DFT results

When Ag3 Ni2 Ti3 (P-62m) is calculated with DFT (PBEsol) (remark: without LO-TO splitting), the highest Γ-point phonon frequency is 251 cm⁻¹. We ran DFT (PBEsol) on Co1 Rh1 Ta1 Zn1 (I-4m2) and found that its formation energy per atom is -0.39 eV/atom. We ran PET-OMat-S (machine-learned potential) on Al3 Nb2 V1 (C2/m) and found that its K0 is 145 GPa. When Cd3 Hg2 S4 Se1 (R3m) is calculated with MACE-MPA-0 (machine-learned potential), the cell volume per atom is 27.4 Å³/atom.